PBEsol+U run on CdLa₂VO₆ (R3̄), with the lattice vectors of MgLa₂VO₆ finished: largest on-site spin moment = 0.934 μB
N12-SX run on MnFeTe₂ (P4̄m2) finished: largest on-site spin moment = 3.291 μB
DFT (r2SCAN) run on LaFeF6 (Fm-3m), -1.6% biaxial strain in the (110) plane finished: largest on-site spin moment = 4.180 μB, E_strained − E_unstrained = 3.879 meV atom⁻¹, average in-plane stress (σxx + σyy)/2 (tensile > 0) = -2.045 GPa
DFT (r2SCAN) run on Cs₂MoCl₅ (P4/mmm) (remark: not the ground state; doubtful: two programs disagree under PBEsol) finished: largest on-site spin moment = 2.255 μB